Computed values

r2SCAN with HSE06 band edges predicts that a Zn-for-Ti substitution in tetragonal lead(II) titanate (with the pure elements as reservoirs) (remark: not checked against measurements) has a formation energy with the Fermi level at midgap of 5.64 eV and a lowest-formation-energy charge state at midgap of -2 e.
ωB97M(2)//PBE0-D3(BJ) predicts that the gas-phase reaction [V(OEt)4]2 → 2 V(OEt)4 (remark: not checked against measurements; a ground state's spin is unsure) has a reaction enthalpy for dissociation at 298 K of 129.1 kJ/mol.
r2SCAN + Boltzmann transport with a constant relaxation time predicts that half-Heusler MgNiBi (space group No. 216) (r2SCAN structure) (remark: this method missed its lab check on Hall coefficients for a constant mean free path) has an ordinary low-field Hall coefficient RH at 295 K (negative for electrons) of 1.79 ×10⁻¹⁰ m³/C.
harmonic transition-state theory on RPBE//rev-vdW-DF2 gives CH4* → CH3* + H* on Si-terminated HfSi(210) (b < c < a) a log10 of the forward rate constant in s⁻¹ at 200 °C of 1.2, a log10 of the forward rate constant in s⁻¹ at 300 °C of 3.1, a log10 of the forward rate constant in s⁻¹ at 400 °C of 4.5, a log10 kb (s⁻¹ per site, unit coverages) at 300 °C of 11.5 and a log₁₀ of the surface reaction probability per collision from the gas phase at 300 °C of -12.0.
optB88-vdW//rev-vdW-DF2 gives splitting of chemisorbed CF2C(O)CC(CF3)O into adsorbed CF3C(O)CC(CF)O and a fluorine adatom on Al-terminated θ-CuAl2(001) (remark: not checked against measurements; the surface itself rearranges) a reaction energy relative to isolated adsorbed species, without coadsorbate interactions of -1.87 eV.
rev-vdW-DF2//r2SCAN+rVV10 gives the reaction PH3(g) → PH2* + H* (dissociative adsorption; PH2 goes to the Ge atom and H to the Sn atom) at the two atoms of one dimer (bare Ge and bare Sn) on 2×1-reconstructed Ge(001), otherwise H-terminated (2.56 nm² cell) (remark: not checked against measurements) an E_ads before reaction (negative = bound) of -0.85 eV and an E_rxn (product vs. separated reactants) of -0.97 eV.
B2GP-PLYP-D3(BJ)//ωB97X-D3(BJ) predicts that the gas-phase dissociative ionization e⁻ + tBuCl → CH3CCl(CH2)CH3 + H⁺ + 2 e⁻ (parent molecule: tert-butyl chloride) (remark: this method's mean absolute error is over its lab check's limit) has an Eth (thermochemical, 0 K) of 17.79 eV.
rev-vdW-DF2 predicts that the surface reaction Mo(NH)(PF3)2(ads) → MoN(PF3)2(ads) + H(ads) on the Mo/N-terminated (001) plane of β-Mo2N (remark: this method missed its lab check) has an activation energy (Ea) relative to the adsorbed reactant state of 1.17 eV.
rev-vdW-DF2 gives Pd interstitial inside the layer of free-standing monolayer 2H-WSe2 (remark: the same atoms are lower as another defect; not checked against measurements) a zero-charge defect formation energy, bulk fcc palladium reservoir of 5.10 eV.
r2SCAN+rVV10 gives the reaction GeH4 → GeH3* + H* (with the H going to the surface's O, opening one of the surface's Si-O bonds) on a-SiO2 slab with 4.1 surface OH per nm² (1.45 nm² cell) (remark: this method missed its lab check on barriers; one patch of a glass that a learned potential made; the reference surface relaxed to a lower form; the slab has a lower form) an activation barrier from the adsorbed state of 2.43 eV and a transition-state level, with the zero of energy at the separated reactants of 2.11 eV.
binary-encounter-Bethe (BEB) theory on Hartree-Fock orbitals with an ωB97M-V threshold gives gaseous Zr(OiPr)4 (name: tetraisopropoxozirconium) (remark: not checked against measurements; Hartree-Fock's electronic state may differ from DFT's) a total electron-impact ionization cross section Q_ion(10 eV) of 0.216 Å², a total electron-impact ionization cross section Q_ion(12 eV) of 0.984 Å², a total electron-impact ionization cross section Q_ion(15 eV) of 3.80 Å², a total electron-impact ionization cross section Q_ion(20 eV) of 12.3 Å², a total electron-impact ionization cross section Q_ion(30 eV) of 25.8 Å² and a total electron-impact ionization cross section Q_ion(50 eV) of 37.9 Å².
DD-PBE0 on r2SCAN geometries gives an extra Co atom in organosilicate glass (SiCOH) with two methyl groups to three Si (charge 0, mean over cells) (remark: not checked against measurements; the glass is a bond-switching model; charge or spin leaves the guest in some cells; an electronic state is unsure; a lower path may be missing; a saddle is unconfirmed) an overall barrier to travel 10 Å from the most stable position of 2.72 eV.
HSE06 on r2SCAN+rVV10 geometries gives the 180° domain wall on (10-10) in wurtzite Zn0.833Be0.167O (the zigzag inversion boundary IDB*, one random arrangement of 216 sites) (remark: not checked against measurements) a γDW of 142 mJ/m² and an average activation energy per unit wall area for moving a flat domain wall by one step of 271 mJ/m².
r2SCAN on HSE06 geometries predicts that W in an interstitial position in wurtzite gallium mononitride (space group No. 186) (charge +3, spin 1/2, about Cs symmetry, nucleus: Ga with 3 N at 1.94 to 1.95 Å, 1 W at 2.40 Å and 5 Ga at 2.48 to 2.56 Å, part of the defect, 2.4 Å from the atom with the most spin) has a ⁶⁹Ga nuclear quadrupole coupling eQV_zz/h of -39.2 MHz and a Voronoi spin population of the atom of -0.031 electrons.
r2SCAN gives a Se-for-Si substitution in zinc-blende Si0.5Ge0.5 (an ordered alloy, in its lowest form at each charge) (remark: not checked against measurements) a transition level ε(0/1+) measured from the VBM of 0.48 eV, a pressure dependence of the (+1/0) level above EV, d(ET − EV)/dP of -2 meV/GPa and a pressure coefficient of EC − ε(+1/0) of -15 meV/GPa.
transition-state theory on r2SCAN+rVV10 gives the reaction EtOH → C2H5O* + H* (by C-H scission; EtOH = ethanol) on pristine Co(0001) (0.84 nm² cell, gas at 10 Pa) (remark: this method missed its lab check on sticking probabilities; assumes that the H is carried off) a log10 of the site-normalized net reaction rate in s⁻¹ at 150 °C, with competing channels neglected of -0.7, a log10 of the site-normalized net reaction rate in s⁻¹ at 250 °C, with competing channels neglected of -0.6, a log10 of the site-normalized net reaction rate in s⁻¹ at 350 °C, with competing channels neglected of -0.5 and a log10 of the site-normalized net reaction rate in s⁻¹ at 450 °C, with competing channels neglected of -0.4.
rev-vdW-DF2 predicts that the reaction SiCl2OH* → SiClOH* + Cl* on Si-terminated tetragonal WSi2(112) (remark: this method missed its lab check; the saddle is mainly another motion than the bond's breaking) has an activation energy (Ea) relative to the adsorbed reactant state of 0.28 eV.
HSE06 (relaxed in HSE06) gives H interstitial in amorphous Ga2O3 (mean over sites) (remark: a learned potential made the glass; not checked against measurements; leaves out levels buried in the valence band, so may be too shallow; some of its traps are shallow in r2SCAN, and may ionise in a larger cell) a filled Kohn-Sham defect level relative to the conduction band minimum (charge -1, as a hydroxyl beside two trapped electrons) of -2.04 eV.
r2SCAN-D4//ωB97X-D3(BJ) predicts that the gas-phase dissociative ionization e⁻ + AlCpH → AlCp⁺ + H + 2 e⁻ (remark: not checked against measurements) has an Eth (thermochemical, 0 K) of 8.73 eV.
LDA gives antipolar orthorhombic (Pbca) ZrO2 with La on 6.25% of the cation sites and compensating vacancies on 1.56% of the O sites, with the dopants filling adjacent cation planes in turn, normal to the polar phase's c axis (stress-free, Zr30La2O63 cell) (remark: not checked against measurements) an energy relative to the polar orthorhombic Pca2_1 phase of -12.4 meV per formula unit.
scalar-relativistic r2SCAN gives an isolated pair of neutral Mg and Hf atoms (lowest electronic state found, classical scattering by the repulsive part of the potential, by centre-of-mass energy) (remark: not checked against measurements) a momentum transfer cross-section σmt at a collision energy of 100 eV of 3.81 Å², a momentum transfer cross-section σmt at a collision energy of 300 eV of 2.21 Å², a momentum transfer cross-section σmt at a collision energy of 1000 eV of 1.13 Å² and a momentum transfer cross-section σmt at a collision energy of 3000 eV of 0.567 Å².
r2SCAN+rVV10 gives polar orthorhombic (Pca21) HfO2 with Ca on 3.12% of the cation sites and compensating vacancies on 1.56% of the O sites ((111) film at 0% biaxial strain, one quasi-random Hf31CaO63 cell) a density of 10.258 g/cm3 and an effective polar vibrational mode frequency of 307 cm-1.
transition-state theory on optB88-vdW//r2SCAN+rVV10 predicts that the reaction MoOCl4 → MoOCl3* + Cl* at a full inhibitor layer of acetic acid (bound by AcOH → C2H3O2* + ½ H2; 7.4 per nm²) on pristine W(110) (1.48 nm² cell, gas at 10 Pa) (remark: not checked against measurements; each molecule is taken to wait as the bound ion; from a constrained structure, not a true saddle; the inhibitors move aside, over an unknown barrier; the top may be a constrained point on the way into the layer; with estimated vibrations) has a log10 of the rate constant of the reverse reaction in s⁻¹ at 400 °C of 1.1.
CCSD(T)//ωB97X-D3(BJ) predicts that the reaction CHBr3(g) + e⁻ → CBr3(g) + H⁻(g) (remark: not checked against measurements) has an Eth (thermochemical, 0 K) of 3.25 eV.
rev-vdW-DF2 predicts that H2O adsorbed on Rh(111) precovered with 9.9 CO per nm² (1.01 nm² cell) has a shortest O-Rh distance (adsorbate O, surface Rh) of 2.23 Å and an intra-adsorbate O–H bond length of 0.98 Å.
r2SCAN + spin-orbit coupling gives tetragonal Pt8 Ti1 (space group No. 139) (r2SCAN structure) a product of bulk resistivity and electron mean free path for current along a, with constant mean free path of 9.47 ×10⁻¹⁶ Ω m², a c-axis ρ₀λ figure of merit in the constant-mean-free-path approximation of 8.02 ×10⁻¹⁶ Ω m² and a ρλ product (constant mean free path, from the direction-averaged conductivity) of 8.93 ×10⁻¹⁶ Ω m².
HSE06 on r2SCAN geometries gives Si3Ge (P-4m2) with As on 3.12% of the Ge sites (3.8×10²⁰ cm⁻³) (ordered alloy, periodic array of neutral dopants, at the undoped r2SCAN lattice, no spin-orbit coupling) (remark: not checked against measurements) an rms electron–defect scattering matrix element of the dopant multiplied by supercell volume Ω, for q = 0.57 Å⁻¹ at 0.21 eV from the conduction band edge of 33 eV Å³.
r2SCAN+rVV10 predicts that the reaction C (adatom) + Si (top layer) → C (top layer) + Si (adatom) (incorporation of an adatom) on clean Si(001)-2×1 at an in-plane strain of −1.5% (2.29 nm² cell) has an average C adatom–substrate bond length of 1.81 Å and an avg. C-host bond distance (top-layer site) of 1.84 Å.
scalar-relativistic PBE0 gives an isolated pair of neutral Cr and Cs atoms (lowest electronic state found, relative to the separate atoms) (remark: not checked against measurements) a potential energy of interaction with the atoms 1.3 Å apart of 51.32 eV, a potential energy of interaction with the atoms 1.4 Å apart of 34.80 eV, a potential energy of interaction with the atoms 1.5 Å apart of 23.85 eV, a potential energy of interaction with the atoms 1.6 Å apart of 16.52 eV, a potential energy of interaction with the atoms 1.8 Å apart of 7.859 eV and a potential energy of interaction with the atoms 2 Å apart of 3.791 eV.
scalar-relativistic LDA predicts that a neutral Ne atom interacting with a neutral As atom in vacuum (lowest electronic state found, head-on collision, by centre-of-mass energy) (remark: not checked against measurements) has a turning-point distance for a collision energy of 1 eV of 2.097 Å, a turning-point distance for a collision energy of 3 eV of 1.714 Å, a turning-point distance for a collision energy of 10 eV of 1.354 Å, a turning-point distance for a collision energy of 30 eV of 1.104 Å, a turning-point distance for a collision energy of 100 eV of 0.863 Å and a turning-point distance for a collision energy of 300 eV of 0.651 Å.
B3LYP-D4/C-PCM gives the third intermediate in the aqueous cleavage of the Si-N bond of Si(NH2)2F-NHSiH3 (a cluster model of silicon nitride) by H3PO4 (3 further explicit waters, etchant at 1 mol/L, associative path; at this point: adduct) a Si(central)–N(leaving) bond length of 1.762 Å.
r2SCAN gives an O vacancy holding one H in amorphous InGaZnO4 (cooled at 3 K/ps) (mean over sites) (remark: a learned potential made the glass; not checked against measurements; the RPA puts such levels lower in energy; leaves out sites that trap nothing, so probably too deep for the whole film; some of its traps are shallow in r2SCAN, and may ionise in a larger cell) a transition level ε(1-/1+) measured down from the CBM of -0.94 eV and a position of the +1/-1 charge-state transition below the conduction band bottom, once each charge state has taken any downhill hop of -1.03 eV.